{"compound": "tin diselenide (SnSe2)", "space_group": "#72", "method": "PBE+D3(BJ)", "density [g/cm³]": 4.870, "mean distance to the nearest neighbour [Å]": 2.579, "lattice constant a [Å]": 6.135, "lattice constant b [Å]": 9.242, "lattice constant c [Å]": 6.655, "mean distance from the Sn site to its 4 nearest neighbours [Å]": 2.579, "lab value": "SnSe2 (trigonal, P-3m1): density = 6.01 g/cm³"}
{"compound": "LaTiNO2", "space_group": "Pmma", "method": "PBEsol", "formation energy [eV/atom]": -2.81}
{"compound": "CSn3", "space_group": "#115", "method": "PBEsol", "volume [Å³/atom]": 23.7}
{"compound": "HfSeTe", "space_group": "#10", "system": "+2.4% uniaxial strain along [100]", "method": "PBE+D3(BJ)", "lowest optical phonon at the zone centre (negative if imaginary) [cm⁻¹]": -57.64}